crystal & symmetry & system & method & remark & result \\
\hline
zirconium(III) bromide & P6₃/mcm, No. 193 & +2.4% equibiaxial strain in (11-20), other strain components zero & PBE+D3(BJ) & doubtful & density of states within about 0.2 eV of the Fermi level 0.432 states/eV per atom \\
Re₂CuGa & P4/mmm, No. 123 & - & optB88-vdW & - & density of states within about 0.2 eV of the Fermi level 0.702 states/eV per atom; mean Fermi velocity 4.974 10⁵ m/s \\
WC-type MoN & P-6m2 & -1% biaxial strain in the (10-10) plane & PBE & - & density of states within about 0.2 eV of the Fermi level 0.546 states/eV per atom; mean Fermi velocity 6.227 10⁵ m/s; energy relative to the unstrained cell 5.000 meV/atom; mean in-plane stress, positive in tension -7.754 GPa \\
ZrSnSe₄ & - & freestanding sheet, isotropic in-plane strain of +1% & PBEsol & - & density of states within about 0.2 eV of the Fermi level 0.200 states/eV per atom; energy relative to the unstrained cell 1.556 meV/atom; mean in-plane stress, positive in tension 0.687 N/m \\
LiAlZr2O6 & P4/mmm & - & LDA & doubtful & density of states within about 0.2 eV of the Fermi level 0.128 states/eV per atom \\
Co₆PtPd & P4/mmm, No. 123 & - & PBEsol & - & density of states within about 0.2 eV of the Fermi level 1.159 states/eV per atom; spin polarisation near the Fermi level -72.19 %; largest spin moment on one atom 1.764 μB \\
La₂FeTiO₆ & P4/mmm, No. 123 & under 3 GPa pressure & AM05 & - & density of states within about 0.2 eV of the Fermi level 0.280 states/eV per atom; spin polarisation near the Fermi level -67.14 %; largest spin moment on one atom 3.123 μB \\
NbRuCuAl & Pmmm, No. 47 & biaxially strained by +1.6% in the (001) plane & PBEsol & - & density of states within about 0.2 eV of the Fermi level 0.535 states/eV per atom; mean Fermi velocity 4.888 10⁵ m/s; energy relative to the unstrained cell 8.386 meV/atom \\
Ti₄O₅ & I4/m, No. 87 & - & PBE & - & density of states within about 0.2 eV of the Fermi level 0.448 states/eV per atom \\
GaAlCO & P3m1, No. 156 & under uniaxial strain of +3.6% in the [0001] direction, other dimensions fixed & LAK & - & density of states within about 0.2 eV of the Fermi level 0.053 states/eV per atom \\
C15b MgCu₄Sn & - & under 16 GPa pressure & PBEsol & doubtful & density of states within about 0.2 eV of the Fermi level 0.135 states/eV per atom \\
vulcanite copper(II) telluride & - & - & PBE+D3(BJ) & - & density of states within about 0.2 eV of the Fermi level 0.354 states/eV per atom; mean Fermi velocity 6.964 10⁵ m/s \\
tantalum(IV) sulfide & - & freestanding sheet & LDA & - & density of states within about 0.2 eV of the Fermi level 0.499 states/eV per atom \\
La3Ag3Si2Ge & P-6 & - & r2SCAN & doubtful & density of states within about 0.2 eV of the Fermi level 0.114 states/eV per atom \\
InGa₃P₃Sb & Pmm2, No. 25 & ε_[100] = -2.4%, uniaxial & optB88-vdW & - & density of states within about 0.2 eV of the Fermi level 0.043 states/eV per atom; energy relative to the unstrained cell 4.400 meV/atom; uniaxial stress, positive in tension -2.286 GPa \\
Pt₂PdNiSi₄ & Pm, No. 6 & +2% equibiaxial strain in (001), other strain components zero & PBEsol & - & density of states within about 0.2 eV of the Fermi level 0.263 states/eV per atom; energy relative to the unstrained cell 13.82 meV/atom; mean in-plane stress, positive in tension 7.548 GPa \\
dicopper antimonide & P4/nmm, No. 129 & biaxially strained by -0.75% in the (001) plane & r2SCAN & - & density of states within about 0.2 eV of the Fermi level 0.277 states/eV per atom; energy relative to the unstrained cell 0.795 meV/atom; mean in-plane stress, positive in tension -1.112 GPa \\
SrCaVO₄ & I4mm, No. 107 & - & PBE & - & density of states within about 0.2 eV of the Fermi level 0.298 states/eV per atom; spin polarisation near the Fermi level 81.75 %; largest spin moment on one atom 0.730 μB \\
TaPtS₂Se₂ & C2/m, No. 12 & - & MS2 & - & density of states within about 0.2 eV of the Fermi level 0.582 states/eV per atom \\
ScCrH₂ & Pmmm, No. 47 & ε_[001] = -1%, uniaxial & PBEsol & - & density of states within about 0.2 eV of the Fermi level 0.415 states/eV per atom; mean Fermi velocity 3.282 10⁵ m/s; spin polarisation near the Fermi level -15.14 %; largest spin moment on one atom 1.700 μB; energy relative to the unstrained cell 0.267 meV/atom; uniaxial stress, positive in tension -1.106 GPa \\
ZrNi₄Ag & F-43m, No. 216 & using the ZrNi₄Zn cell parameters & AM05 & - & density of states within about 0.2 eV of the Fermi level 0.637 states/eV per atom \\
W3Mo2 & Fmmm & - & WC & - & density of states within about 0.2 eV of the Fermi level 0.539 states/eV per atom \\
orthorhombic copper germanium selenide & - & biaxially strained by -0.5% in the (001) plane & MS2 & - & density of states within about 0.2 eV of the Fermi level 0.126 states/eV per atom \\
CoZnOS & P3m1, No. 156 & biaxially strained by +1.2% in the (0001) plane & PBE & - & density of states within about 0.2 eV of the Fermi level 0.260 states/eV per atom; mean Fermi velocity 1.497 10⁵ m/s; spin polarisation near the Fermi level -85.13 %; largest spin moment on one atom 2.581 μB \\
ZrTaSiGe & Pmn2₁, No. 31 & - & PBE & - & density of states within about 0.2 eV of the Fermi level 0.448 states/eV per atom \\
NbW₂Mo & P2/m, No. 10 & biaxially strained by +1% in the (001) plane & TPSS & - & density of states within about 0.2 eV of the Fermi level 0.424 states/eV per atom; mean Fermi velocity 7.525 10⁵ m/s \\
zirconium monosilicide & Cmmm, No. 65 & - & LDA & - & density of states within about 0.2 eV of the Fermi level 0.453 states/eV per atom; mean Fermi velocity 4.923 10⁵ m/s \\
Lu₃ScN & Pm-3m, No. 221 & under 1.5 GPa pressure & WC & - & density of states within about 0.2 eV of the Fermi level 1.216 states/eV per atom \\
PtIr₃Si₄ & P4mm, No. 99 & - & PBEsol & - & density of states within about 0.2 eV of the Fermi level 0.546 states/eV per atom \\
PdNiGe₂ & Pmn2₁, No. 31 & +3.6% equibiaxial strain in (001), other strain components zero & r2SCAN & - & density of states within about 0.2 eV of the Fermi level 0.305 states/eV per atom \\
TaWS₂Se₂ & P3m1, No. 156 & ε_[11-20] = -0.75%, uniaxial & optB88-vdW & - & density of states within about 0.2 eV of the Fermi level 0.433 states/eV per atom \\
TiHfCN & P4/mmm & +1.6% uniaxial strain along [001], other dimensions held & LDA & - & density of states within about 0.2 eV of the Fermi level 0.313 states/eV per atom; mean Fermi velocity 6.327 10⁵ m/s \\